We ran SevenNet-0 (machine-learned potential) on tetragonal In5Bi3 (#140) (+1.5% uniaxial strain along [110]) and found that its strain-induced change in total energy is 0.128 meV/atom and its uniaxial stress (tension positive) is 0.113 GPa.

We ran DFT-LDA on rhombohedral Bi2Te3 (#166) (-0.8% biaxial strain in the (0001) plane) and found that its strain-induced change in total energy is 0.935 meV/atom and its average in-plane stress (tensile positive) is -0.570 GPa.

When o-HfO2 (#29) (-1.6% uniaxial strain along [010]) is calculated with DFT (PBEsol), the strain-induced change in total energy is 2.957 meV/atom and the uniaxial stress (tension positive) is -5.134 GPa.

We ran PET-MAD-S 1.6 (machine-learned potential) on tetragonal HfNbO4 (#115) (+2% biaxial strain in the (001) plane) and found that its strain-induced change in total energy is 15.46 meV/atom and its average in-plane stress (tensile positive) is 11.30 GPa.